DFT results

the gas-phase reaction TiFCl3 → TiFCl2 + Cl / PBE0-D3(BJ) / R(Ti-Cl_LG) in the reactant, LG = leaving group 2.167 Å / total Wiberg-Mayer bond order to the dissociating ligand 1.07 / relaxed force constant (1/compliance constant) of the scissile bond 269 N/m / Bader charge of the leaving ligand in the reactant -0.52 e / non-ZPE-corrected dissociation energy to fragments in their unrelaxed geometries 411 kJ/mol